1. HfZrO4 (P-421m): r²SCAN density 7.265 g/cm3, average nearest-neighbor distance ⟨dNN⟩ 2.092 Å, unit-cell parameter a 4.853 Å, unit-cell parameter c 6.478 Å, mean Zr-site bond distance (CN = 6) 2.106 Å
2. YScIn2N4 (Pmm2), -2% uniaxial strain along [001]: GGA-PBEsol atomic volume 12.5 Å³/atom
3. MgZnGe2O6 (C2/c): r²SCAN ε(0) 9.5
4. Ta2W3Ni (R-3m): GGA-PBEsol minimum optical phonon frequency ω_min at the Γ point (imaginary modes negative) 80.48 cm⁻¹